Within DFT-r2SCAN, Fe₁₃Si₃ in Amm2 is found to have a bulk modulus of 175 GPa.
Within DFT-r2SCAN, cubic tantalum nitride is found to have an ε′(633 nm) of -30 and an imaginary part of the relative permittivity at 633 nm of 6.1.